Calculated properties

| Crystal | Case | Functional | Remark | log10(net TOF / s⁻¹) at 150 °C, without competing reactions | log10(net TOF / s⁻¹) at 250 °C, without competing reactions | log10(net TOF / s⁻¹) at 350 °C, without competing reactions |
|---|---|---|---|---|---|---|
| bare Ru(0001) slab | reaction RuO4 → RuO3* + O* at a full inhibitor layer of 1,2,4-triazole (bound by triazole → C2H3N3*; 3.8 per nm²), less one molecule per cell,, 1.57 nm² supercell, gas pressure 10 Pa | transition-state theory on r²SCAN+rVV10 | not checked against measurements; from a constrained structure, not a true saddle; with estimated vibrations | 4.3 | 4.3 | 4.2 |